Calculated properties

PBEsol+D4 run on In2Al2PAs3 (space group #115), ε_biax = -1% in the (110) plane finished: volume = 24.0 Å³ per atom